compound & system & theory & remark & result \\
\hline
Mo(acetylacetonato)3 on (110)-oriented Mo with predeposited H at an areal density of 9.1 atoms/nm² & 1.75 nm² cell, acac: acetylacetonate & r2SCAN+rVV10//rev-vdW-DF2 & the same calculation in rev-vdW-DF2 missed its lab check on clean surfaces & adsorption energy E_ads (negative = bound) -5.70 eV; E_ads − E_ads(clean surface), positive if weaker 1.59 eV \\
F2 on F-functionalized α-cristobalite SiO2(101) (4.9 F per nm²) & 0.61 intact molecules per nm² & HSE06-D3//r2SCAN+rVV10 & not checked against measurements & adsorption energy (negative if bound) -0.07 eV \\
CO adsorbate on hydroxylated monoclinic ZrO2(-111) with surface densities of 2.3 nm⁻² terminal OH, 2.3 nm⁻² bridging OH and 2.3 nm⁻² H2O & 0.75 intact molecules per nm² & ωB97M-V//r2SCAN+rVV10 & not checked against measurements & adsorption energy (negative if bound) -0.42 eV \\
adsorbed OH on clean anatase-TiO2(001) & 0.78 intact molecules per nm² & rev-vdW-DF2//r2SCAN+rVV10 & not checked against measurements; the real surface's reconstruction is left out; the surface is metastable, as it has a lower form; a bond of the surface opens & adsorption energy (negative if bound) -2.32 eV \\
SiH4 adsorbed on silicon-terminated CoSi2(111) with a precoverage of 3.4 ethylcyclopentadienyl per nm² & slab cell with a surface area of 1.49 nm² & r2SCAN+rVV10//rev-vdW-DF2 & the same calculation in rev-vdW-DF2 missed its lab check on clean surfaces; the layer has a lower arrangement that the search missed & adsorption energy E_ads (negative = bound) -0.25 eV \\
CO-precovered Rh(211) (9.4 CO per nm²) with adsorbed CH3 & slab cell with a surface area of 1.07 nm² & r2SCAN+rVV10//rev-vdW-DF2 & the same calculation in rev-vdW-DF2 missed its lab check on clean surfaces; the layer rearranges into a higher form than its reference, and a lower one may exist; the slab's lower magnetic state isn't used & adsorption energy E_ads (negative = bound) -1.59 eV; E_ads − E_ads(clean surface), positive if weaker 0.81 eV \\
CH3 on Al/Ir-terminated IrAl(110) in the presence of preadsorbed PF3 (2.9 × 10¹⁴ cm⁻²) & slab cell with a surface area of 1.02 nm² & r2SCAN+rVV10//rev-vdW-DF2 & the same calculation in rev-vdW-DF2 missed its lab check on clean surfaces & adsorption energy E_ads (negative = bound) -1.91 eV; E_ads − E_ads(clean surface), positive if weaker 0.02 eV \\
H2O adsorbed on Ir(111) precovered with 2.5 Me-amd per nm² & 1.61 nm² cell, Me-amd: N,N'-dimethylacetamidinate & rev-vdW-DF2 & this method missed its lab check on clean surfaces & adsorption energy E_ads (negative = bound) -0.57 eV \\
SiH2Cl2 adsorbed on Si-terminated IrSi(011) (axes b < a < c) carrying 10.2 preadsorbed F per nm² & slab cell with a surface area of 1.57 nm² & r2SCAN+rVV10//rev-vdW-DF2 & the same calculation in rev-vdW-DF2 missed its lab check on clean surfaces; the surface itself rearranges; the layer rearranges into a lower form than its reference; an adsorbed state may be short-lived; it may split as it lands; the layer has a lower arrangement that the search missed; the search may have missed a lower arrangement of the layer; may include a further rebuilding of the surface & adsorption energy E_ads (negative = bound) -0.19 eV \\
Ni(PF3)4 on Ni/Si-terminated NiSi(111) in the presence of preadsorbed CH3 (3.9 × 10¹⁴ cm⁻²) & slab cell with a surface area of 1.54 nm² & rev-vdW-DF2 & this method missed its lab check on clean surfaces & adsorption energy E_ads (negative = bound) -0.49 eV; E_ads − E_ads(clean surface), positive if weaker 0.04 eV \\
CO adsorbed on AlN(10-10) with one OH on each top Al and one H on each top N & 1.08 intact molecules per nm² & rev-vdW-DF2//r2SCAN+rVV10 & not checked against measurements; the surface is metastable, as it has a lower form & adsorption energy (negative if bound) -0.16 eV \\
RuCp2 adsorbed on Si(111), with one OH on each top Si atom & 0.87 intact molecules per nm² & HSE06-D3//r2SCAN+rVV10 & not checked against measurements; an idealized termination & adsorption energy (negative if bound) -0.60 eV \\
CH3CH(CH3)OH adsorbed on Ru(0001) precovered with 1.3 hfac per nm² & 1.59 nm² cell, hfac: hexafluoroacetylacetonate & r2SCAN+rVV10//rev-vdW-DF2 & the same calculation in rev-vdW-DF2 missed its lab check on clean surfaces & adsorption energy E_ads (negative = bound) -1.55 eV \\
H2 adsorbed on the clean La2O3(0001) surface of the hexagonal phase & 0.83 intact molecules per nm² & RPBE-D3//r2SCAN+rVV10 & - & adsorption energy (negative if bound) -0.08 eV \\
Rh(CH2CHCH2)(CO)2* on Si-terminated RhSi(011) (MnP prototype, b < a < c) at a preadsorbed I coverage of 7.6 nm⁻² & slab cell with a surface area of 1.58 nm² & RPBE//rev-vdW-DF2 & the same calculation in rev-vdW-DF2 missed its lab check on clean surfaces; an adsorbed state may be short-lived & adsorption energy E_ads (negative = bound) 0.35 eV \\
B2H6 adsorbed on bare GaAs(110) & coverage 0.74 per nm², intact & rev-vdW-DF2//r2SCAN+rVV10 & the same calculation in r2SCAN+rVV10 missed its lab check & adsorption energy (negative if bound) -0.29 eV \\